First-principles data

Crystal, Symmetry, System, Functional, Remark, Result, measured
rhombohedral BiLaO3, "R3c, no. 161", -, PBEsol, -, calculated band gap 3.2 eV, -
orthorhombic InNbO4, "Pnc2, no. 30", "neutral In-on-Nb antisite defect, 24-atom simulation cell", HSE06, -, calculated widest gap near the Fermi level 3.016 eV; calculated gap between filled and empty levels 1.531 eV; net spin moment of the cell 2 μB; largest spin moment on one atom 0.806 μB, -
Ti6NbBi, Amm2, "neutral He interstitial, 32-atom cell", r2SCAN, -, largest shift of a host atom 0.191 Å, -
rhombohedral MgAlInSnO6, "R3, no. 146", -, r2SCAN, -, shear modulus (Hill average) 91.27 GPa; Young's modulus (Hill average) 235.6 GPa; elastic constant C11 345.5 GPa; elastic constant C12 146.4 GPa; elastic constant C13 108.5 GPa; elastic constant C33 286.1 GPa, -
Y2AlCoIr2, C2/m, -, PBEsol, -, volume 17 Å³ per atom, -
tetragonal Li2BeSiTe4, "I-4, no. 82", "Zn on the Li site (site 1 of 2), 1 in every 8 substituted", PET-OMat-S+D3(BJ) (machine-learned potential), -, substitution energy 1.4 eV, -
SrSiO3, P-1, "Lu substituting for Sr (site 3 of 3), 1 in 6", mBEEF, doubtful: it includes the strain energy of another functional's geometry, substitution energy 2.1 eV, -
trigonal CrSeBr, "P3m1, no. 156", "2D form, 2-layer slab", HSEsol, -, largest spin moment on one atom 3.223 μB, -
Co2AuTe4, I41/amd, "Al substituting for Co, 1 in 8", PBEsol, -, lattice constant a 7.694 Å; lattice constant c 10.89 Å; mean distance from the doped site to its 6 nearest neighbours 2.717 Å; change in volume per atom 2.509 %, -
As3SeS2Cl3, R3, -, r2SCAN+D3(BJ), -, formation energy -0.4 eV per atom, -
hexagonal NaBeAs, "P6_3/mmc, no. 194", "neutral vacancy on the As sublattice, 54-atom simulation cell", HSEsol, -, net spin moment of the cell 1 μB; largest spin moment on one atom 0.036 μB, -
CeCu2Si2, -, "film with its surfaces parallel to the (100) planes, ~8 Å thick, outermost Ce replaced by Y", HSE12s, -, calculated band gap 0.0 eV, -
hexagonal Zn2WMoN4, "P-6m2, no. 187", -, rev-vdW-DF2, doubtful: the gap is so narrow that the bands may be inverted, electron effective mass 0.48 electron masses, -
monoclinic In2AlP3, "Pm, no. 6", "neutral P interstitial, 24-atom simulation cell", DD-RSH-CAM, doubtful, net spin moment of the cell 0.500 μB; largest spin moment on one atom 0.131 μB, -
orthorhombic V11Fe, "Immm, no. 71", "(001) slab, 12.4 Å slab", HSE06, -, density of states within about 0.2 eV of the Fermi level 0.857 states/eV per atom, -
tetragonal CrBr2, "P4_2/mnm, no. 136", -, PBEsol, doubtful: it relaxed to a cell whose proportions differ from the given one's by over 8%, volume 25 Å³ per atom, -
tetragonal CaPtGeSi2, "I4mm, no. 107", "(100) slab, 8.5 Å slab", r2SCAN, -, surface energy 0.9 J/m², -
monoclinic TaCoTe2, "P2_1/c, no. 14", -, r2SCAN+rVV10, -, density of states within about 0.4 eV of the Fermi level 0.644 states/eV per atom, -
La2Pd6BSn, C2/m, "neutral Kr interstitial, 30-atom cell", PBEsol, -, density of states within about 0.4 eV of the Fermi level 0.450 states/eV per atom, -
MgPt2Ga, I4/mmm, -, r2SCAN, -, density of states within about 0.4 eV of the Fermi level 0.234 states/eV per atom, -
tetragonal Y2Sc2Ge2N, "I4/mmm, no. 139", "(100) slab, 10.6 Å slab", SOGGA, -, work function 3.3 eV, -
hexagonal Hf4C2AsS, "P-6m2, no. 187", -, HISS, -, density of states within about 0.4 eV of the Fermi level 0.264 states/eV per atom, -
monoclinic Hf2Pt2S3Se5, "Cm, no. 8", "2D form, 1-layer-thick film", r2SCAN+D3(BJ), -, cleavage energy 0.4 J/m², -
monoclinic Cd5HgO6, "C2/m, no. 12", -, PBEsol, -, volume 13 Å³ per atom, -
hexagonal Ti2ZnN, "P6_3/mmc, no. 194", "As on the N site, 1 in every 8 substituted", r2SCAN, -, density of states within about 0.4 eV of the Fermi level 0.533 states/eV per atom, -
monoclinic MgZn2, "C2/c, no. 15", -, r2SCAN, -, lattice constant a 8.476 Å; lattice constant b 4.743 Å; lattice constant c 5.761 Å; density 5.282 g/cm³; mean distance to the nearest neighbour 2.720 Å; β of the conventional cell 122.6 °, "MgZn2 (η', distorted Ni2In (B8_2) type, P21/m): density 4.34 g/cm³ (density from lattice constants, precipitate in Al-Zn-Mg alloy, electron diffraction)"
tetragonal YCu4Al2, "I4/mmm, no. 139", "(101) slab, 11.9 Å slab", vdW-DF3-opt2, -, density of states within about 0.2 eV of the Fermi level 0.346 states/eV per atom, -
cubic ScAgZn2, "Fm-3m, no. 225", -, r2SCAN, -, volume 16 Å³ per atom, -
hexagonal Sc4SnBiN2, "P-6m2, no. 187", "(11-20) slab, 8.3 Å slab", HSE12s, -, calculated band gap 0.0 eV, -
monoclinic Ga6P5Sb, "Cm, no. 8", "(010) slab, 17.6 Å slab", HSE06, -, mean distance to the nearest neighbour 2.328 Å; distance between the film's outermost nuclei 16.25 Å; shortest distance between two atoms 2.213 Å, -
orthorhombic SiN, "Pnnm, no. 58", -, LDA, doubtful: it includes the strain energy of another functional's geometry, formation energy -1.2 eV per atom, -
Rh2Pd3, R-3m, -, r2SCAN+D3(BJ), -, density of states within about 0.2 eV of the Fermi level 1.629 states/eV per atom, -